Calculated properties

| compound | space group | system | theory | remark | result |
|---|---|---|---|---|---|
| BaMg₂Ag₄ intermetallic | #139 | neutral Mg-on-Ag antisite defect, 28-atom simulation cell, with respect to the elemental phases | HSE06 | doubtful: it includes the strain energy of another functional's geometry | defect formation energy 0.27 eV |
| In₂SiS | #115 | - | PBEsol | - | bulk modulus 53 GPa |